DFT results

MoTe2, two-dimensional crystal, bilayer, 180° twist, Te on top of Mo; PBE+D3(BJ); lattice parameter a 3.498 angstrom; average nearest-neighbor distance ⟨d_NN⟩ 2.718 angstrom; distance between the outermost atomic planes 10.49 angstrom; vertical separation of the two layer centers 6.855 angstrom
SnSeTe, two-dimensional crystal, parallel-stacked bilayer, Te on top of Se; PBE+D3(BJ); lattice parameter a 3.929 angstrom; average nearest-neighbor distance ⟨d_NN⟩ 2.819 angstrom; distance between the outermost atomic planes 10.54 angstrom; vertical separation of the two layer centers 7.112 angstrom
Cd2PCl, two-dimensional crystal, parallel bilayer, Cd-on-Cd stacking; PBE+D3(BJ); lattice parameter a 4.302 angstrom; average nearest-neighbor distance ⟨d_NN⟩ 2.547 angstrom; distance between the outermost atomic planes 10.55 angstrom; vertical separation of the two layer centers 6.753 angstrom
SnMgGe2N4 in Cm, monoclinic; r2SCAN meta-GGA; lattice parameter a 8.960 angstrom; lattice parameter b 5.598 angstrom; unit-cell edge length c 5.119 angstrom; density 5.318 g/cm³; average nearest-neighbor distance ⟨d_NN⟩ 1.909 angstrom; angle β between the conventional lattice vectors a and c 123.1 deg
CdHgSTe in Pmm2, orthorhombic; DFT (PBEsol); lattice parameter a 4.383 angstrom; lattice parameter b 4.385 angstrom; unit-cell edge length c 6.153 angstrom; density 6.637 g/cm³; average nearest-neighbor distance ⟨d_NN⟩ 2.627 angstrom; average bond length from S to its 4 closest atoms 2.580 angstrom
PbCdSeTe in R3m; r2SCAN meta-GGA; lattice parameter a 4.329 angstrom; unit-cell edge length c 21.20 angstrom; density 7.617 g/cm³; average nearest-neighbor distance ⟨d_NN⟩ 2.987 angstrom; average bond length from Te to its 6 closest atoms 3.130 angstrom
CoNiSi4 in P4/mmm, tetragonal; DFT (PBEsol); lattice parameter a 3.784 angstrom; unit-cell edge length c 5.334 angstrom; density 5.000 g/cm³; average nearest-neighbor distance ⟨d_NN⟩ 2.307 angstrom; average bond length from Si to its 10 closest atoms 2.530 angstrom
PtPdSi2 in P2_1/m, monoclinic; DFT (PBE); lattice parameter a 5.619 angstrom; lattice parameter b 3.574 angstrom; unit-cell edge length c 6.064 angstrom; density 9.754 g/cm³; average nearest-neighbor distance ⟨d_NN⟩ 2.447 angstrom; angle β between the conventional lattice vectors a and c 90.16 deg
VS2, two-dimensional crystal, bilayer, 180° twist, S on top of V; PBE+D3(BJ); lattice parameter a 3.136 angstrom; average nearest-neighbor distance ⟨d_NN⟩ 2.343 angstrom; distance between the outermost atomic planes 8.841 angstrom; vertical separation of the two layer centers 5.856 angstrom
TiNbMo2 in C2/m, monoclinic; DFT (PBE); lattice parameter a 5.629 angstrom; lattice parameter b 8.830 angstrom; unit-cell edge length c 2.826 angstrom; density 8.430 g/cm³; average nearest-neighbor distance ⟨d_NN⟩ 2.724 angstrom; angle β between the conventional lattice vectors a and c 111.1 deg
PtO2, two-dimensional crystal, parallel bilayer, O-on-O stacking; PBE+D3(BJ); lattice parameter a 3.139 angstrom; average nearest-neighbor distance ⟨d_NN⟩ 2.046 angstrom; distance between the outermost atomic planes 6.746 angstrom; vertical separation of the two layer centers 4.845 angstrom
Mn3Sn in P6_3/mmc, hexagonal; DFT (PBE); lattice parameter a 5.447 angstrom; unit-cell edge length c 4.313 angstrom; density 8.494 g/cm³; average nearest-neighbor distance ⟨d_NN⟩ 2.529 angstrom; average bond length from Mn to its 12 closest atoms 2.684 angstrom; vs observed: a = 5.665, c = 4.533 Å (Ni3Sn (D0_19) type, Mn-saturated at 490-640 C, X-ray diffraction)
NbCr2RuN2 in P4mm; DFT (PBE); lattice parameter a 3.016 angstrom; unit-cell edge length c 7.224 angstrom; density 8.239 g/cm³; average nearest-neighbor distance ⟨d_NN⟩ 2.012 angstrom; ⟨d_NN⟩ for N 1.947 angstrom
ZrTiNbN3 in P3m1, trigonal; DFT (PBEsol); lattice parameter a 3.098 angstrom; unit-cell edge length c 7.590 angstrom; density 7.213 g/cm³; average nearest-neighbor distance ⟨d_NN⟩ 2.170 angstrom; average bond length from Zr to its 6 closest atoms 2.241 angstrom
In2TeSe, two-dimensional crystal, bilayer, 180° twist, Se on top of In; PBE+D3(BJ); lattice parameter a 4.159 angstrom; average nearest-neighbor distance ⟨d_NN⟩ 2.747 angstrom; distance between the outermost atomic planes 14.07 angstrom; vertical separation of the two layer centers 8.591 angstrom
IrO2, sheet, two layers, parallel, O over O; r²SCAN+D3(BJ); lattice parameter a 3.125 angstrom; average nearest-neighbor distance ⟨d_NN⟩ 2.017 angstrom; distance between the outermost atomic planes 6.476 angstrom; vertical separation of the two layer centers 4.662 angstrom